First-principles data

PtPdAgIn [Pmmm]; vdW-DF-cx; mean density of states in a window of roughly ±0.2 eV centred on E_F 0.207 states/eV per atom
Zr4SnC2Se [P-6m2], biaxial ε_∥ = -1.5%, (0001) plane; HSE03; mean density of states in a window of roughly ±0.2 eV centred on E_F 0.322 states/eV per atom
Nb4CdGaC2 [P-6m2]; r²SCAN; mean density of states in a window of roughly ±0.2 eV centred on E_F 0.384 states/eV per atom
C2Si3 [Imma], under 1.5 GPa pressure; GFN1-xTB (tight binding) (remark: doubtful: it relaxed to a cell whose proportions differ from the given one's by over 8%); mean density of states in a window of roughly ±0.2 eV centred on E_F 0.209 states/eV per atom
CdScAu [P-62m]; r2SCAN+SOC; mean density of states in a window of roughly ±0.2 eV centred on E_F 0.661 states/eV per atom
Sc2MnNi [P4/mmm]; GGA-PBEsol; mean density of states in a window of roughly ±0.2 eV centred on E_F 0.962 states/eV per atom; average electron speed at the Fermi level 2.910 10⁵ m/s; near-E_F spin polarization -46.01 %; arithmetic mean of the Voigt and Reuss shear moduli 48.71 GPa; VRH-averaged elastic modulus E 123.8 GPa; elastic stiffness constant C11 167.7 GPa
Cu3O2 [R-3m]; GGA-PBEsol; mean density of states in a window of roughly ±0.2 eV centred on E_F 0.760 states/eV per atom; near-E_F spin polarization -3.85 %; arithmetic mean of the Voigt and Reuss shear moduli 10.60 GPa; VRH-averaged elastic modulus E 29.88 GPa; elastic stiffness constant C11 75.18 GPa; elastic stiffness constant C12 60.62 GPa
VNi5Cu2 [I4/mmm], biaxial ε_∥ = +1.2%, (001) plane; OFR2; mean density of states in a window of roughly ±0.2 eV centred on E_F 0.694 states/eV per atom
MoPt2 [P6/mmm]; TPSS; mean density of states in a window of roughly ±0.2 eV centred on E_F 0.728 states/eV per atom; average electron speed at the Fermi level 5.245 10⁵ m/s
NaUO4 [R-3m], biaxial ε_∥ = +1.2%, (0001) plane; GGA-PBEsol; mean density of states in a window of roughly ±0.2 eV centred on E_F 0.408 states/eV per atom; strain energy E_s 3.620 meV/atom; average in-plane stress (σ_xx + σ_yy)/2 (tensile > 0) 3.488 GPa
CoIr3Ge2 [P-6m2], on the lattice of PtIr3Ge2; r²SCAN; mean density of states in a window of roughly ±0.2 eV centred on E_F 0.635 states/eV per atom
Al4BN4As [R3m], under 1 GPa pressure; GGA-PBEsol; mean density of states in a window of roughly ±0.2 eV centred on E_F 0.073 states/eV per atom
Hf2Al [I4/mmm]; rSCAN; mean density of states in a window of roughly ±0.2 eV centred on E_F 0.365 states/eV per atom; average electron speed at the Fermi level 6.089 10⁵ m/s
SrMoS3 [Pm-3m], at 4.5 GPa; GGA-PBEsol; mean density of states in a window of roughly ±0.2 eV centred on E_F 0.471 states/eV per atom
MnNi2InN [P4/mmm]; MS-B86bl; mean density of states in a window of roughly ±0.2 eV centred on E_F 0.473 states/eV per atom; near-E_F spin polarization -40.21 %; maximum atom-resolved spin moment 3.051 μB
FePt3 [I4/mmm], +1.5% biaxial strain in the (001) plane, other dimensions held; HSE12s; mean density of states in a window of roughly ±0.2 eV centred on E_F 0.538 states/eV per atom; near-E_F spin polarization -49.51 %; maximum atom-resolved spin moment 3.929 μB; vs lab value: unstrained FePt3 (Pm-3m): ordered moment = 3.3 μB (for Fe)